DFT results

DFT (r2SCAN) run on CuZrP2 (P4/nmm), at 3 GPa finished: relative volume variation = -2.016 %
DFT (r2SCAN) run on ordered Hf0.5Ti2.5C2 (P3m1), at 8 GPa finished: relative volume variation = -4.796 %
DFT (r2SCAN) run on Ba2CuO2F2 (I4/mmm), at 2 GPa finished: relative volume variation = -2.123 %
DFT (PBEsol) run on Sc3CoIn2 (P4/mmm), at 5 GPa finished: relative volume variation = -5.094 %
HSE06+D3 run on In4Ga2Se5S (P3m1), at 2 GPa finished: relative volume variation = -7.099 %
r²SCAN+D3(BJ) run on F (I4/m), at 2 GPa finished: relative volume variation = -12.42 %
DFT (PBEsol) run on FeCoPt (P63/mmc), at 1.5 GPa finished: relative volume variation = -0.610 %
DFT (r2SCAN) run on LaFeCN (P4/nmm), at 20 GPa finished: relative volume variation = -8.165 %
DFT (PBEsol) run on CoPd5 (R32), at 12 GPa finished: relative volume variation = -5.014 %
r²SCAN+D3(BJ) run on TiSe2 (P63mc), at 3 GPa finished: relative volume variation = -6.765 %
DFT (r2SCAN) run on In4BiS3 (I4/mmm), at 3 GPa finished: relative volume variation = -4.516 %
HSE06+D3 run on CB4Cl6O (R3m), at 0.5 GPa finished: relative volume variation = -6.531 %
HSE06+D3 run on CS2 (P42/mnm), at 1.5 GPa finished: relative volume variation = -21.28 %
r²SCAN+D3(BJ) run on Bi2Te3-type In2Te3, at 0.5 GPa finished: relative volume variation = -1.496 %
DFT (r2SCAN) run on Au5Cu3 (I4mm), at 8 GPa finished: relative volume variation = -4.482 %
DFT (PBEsol) run on In4NPBi2 (P3m1), at 8 GPa finished: relative volume variation = -14.21 %
DFT (r2SCAN) run on AgAu5In4Sb4 (P-1), at 6 GPa finished: relative volume variation = -6.922 %
DFT (PBEsol) run on CaCrRh2 (P4/mmm), at 12 GPa finished: relative volume variation = -7.601 %
hybrid DFT (HSE06) run on stannite Cu2HgSiTe4, at 3 GPa finished: relative volume variation = -5.005 %
DFT (r2SCAN) run on In7N3Sb2As2 (P1), at 2 GPa finished: relative volume variation = -2.514 %
DFT (r2SCAN) run on Ni5Cu3In4 (P3m1), at 16 GPa finished: relative volume variation = -8.537 %
DFT (r2SCAN) run on Hf2Zr3N4 (P-3m1), at 3 GPa finished: relative volume variation = -1.268 %
DFT (r2SCAN) run on RhAgNiAl5 (P3m1), at 4 GPa finished: relative volume variation = -2.843 %
DFT (PBEsol) run on CsCrTe2 (R3m), at 1 GPa finished: relative volume variation = -2.554 %